Simulation summary

| compound | symmetry | method | computed smallest valence-to-conduction band separation at the same k-point [eV] |
|---|---|---|---|
| neptunium tin bromide (NpSnBr₆) | C2/m, No. 12 | DFT-HSE06 | 1.90 |